DFT results

amorphous ZrO$_2$-BaO-GeO$_2$ (molar ratio 59:28:13) was studied in r2SCAN with HSE06's shift (remark: a learned potential made the glass), where its computed Tauc gap equals 5.21 eV and its refractive index at 633 nm equals 1.987.
Within r2SCAN with HSE06's shift, amorphous TiO$_2$-Nb$_2$O$_5$ (molar ratio 71.8:28.2) (remark: a learned potential made the glass) is found to have a computed Tauc gap of 4.11 eV and a refractive index at 633 nm of 2.304.
Within r2SCAN with HSE06's shift, amorphous HfO$_2$-ZrO$_2$-TiO$_2$-Al$_2$O$_3$ (molar ratio 51.3:36.9:9.2:2.6) (remark: a learned potential made the glass) is found to have a computed Tauc gap of 4.42 eV and a refractive index at 633 nm of 2.130.
Within r2SCAN with HSE06's shift, amorphous Te$_{58}$As$_{42}$ (remark: a learned potential made the glass; this method failed a lab check: Tauc gap, between like materials) is found to have a computed Tauc gap of 0.603 eV.
Within r2SCAN with HSE06's shift, amorphous Ge$_{49}$Te$_{37}$Si$_{14}$ (remark: a learned potential made the glass; this method failed a lab check: Tauc gap, between like materials) is found to have a computed Tauc gap of 0.469 eV.
amorphous SiO$_2$-BaO (molar ratio 65:35) was studied in r2SCAN with HSE06's shift (remark: a learned potential made the glass), where its computed Tauc gap equals 6.16 eV and its refractive index at 633 nm equals 1.619.
amorphous Te$_{38}$Se$_{26}$Ag$_{20}$Sb$_{16}$ was studied in r2SCAN with HSE06's shift (remark: a learned potential made the glass; this method failed a lab check: Tauc gap, between like materials), where its computed Tauc gap equals 0.478 eV.
amorphous Al$_2$O$_3$-HfO$_2$-SiO$_2$ (molar ratio 31.6:36.8:31.6) was studied in r2SCAN with HSE06's shift (remark: a learned potential made the glass), where its computed Tauc gap equals 6.16 eV and its refractive index at 633 nm equals 1.747.
amorphous TiO$_2$-Nb$_2$O$_5$-Ga$_2$O$_3$ (molar ratio 54:24.1:21.9) was studied in r2SCAN with HSE06's shift (remark: a learned potential made the glass), where its computed Tauc gap equals 4.20 eV and its refractive index at 633 nm equals 2.198.
Within r2SCAN with HSE06's shift, amorphous B$_2$O$_3$-Al$_2$O$_3$-ZnO (molar ratio 50:16.7:33.3) (remark: a learned potential made the glass) is found to have a computed Tauc gap of 5.54 eV and a refractive index at 633 nm of 1.597.
amorphous TiO$_2$-ZrO$_2$ (32 mol% ZrO$_2$, balance TiO$_2$) was studied in r2SCAN with HSE06's shift (remark: a learned potential made the glass), where its computed Tauc gap equals 4.15 eV and its refractive index at 633 nm equals 2.326.
amorphous Hf52Y29Lu10Al9 oxide was studied in r2SCAN with HSE06's shift (remark: a learned potential made the glass), where its computed Tauc gap equals 5.52 eV and its refractive index at 633 nm equals 2.033.